DFT results

crystal; space group; theory; remark; D(E) averaged from about 0.2 eV below to about 0.2 eV above EF [states/eV per atom]
ZrPtAl; #189; GGA-PBEsol; doubtful: the average over energy may be far from the value at the Fermi level itself, and can even change the other way; 0.587
PdCoNiSi6; #44; GGA-PBEsol; -; 0.170